linear response in r2SCAN predicts that BHPd3 in R3c, #161 has an electron-phonon interaction constant λ of 0.44.
r2SCAN+rVV10 predicts that InGeSiAs in Pmn21 has an atomic volume of 24.3 Å³ per atom.